Calculated properties

| formula | system | method | remark | band position (harmonic approximation) [cm-1] | ν̃_harm with H replaced by ²H [cm-1] |
|---|---|---|---|---|---|
| OH-terminated α-cristobalite SiO2(101) with 4.9 single Si-OH groups per nm² | band of the scissor of CH2 bonded to C and O (one mode per cell) at the reacting site after the step O-H* + SiMe3(OEt) → O-SiMe2(OEt)* + CH4, 1.6 nm² surface cell | r²SCAN+rVV10 | such values missed their lab check in r2SCAN+rVV10; the product may have lower forms | 1504 | 1111 |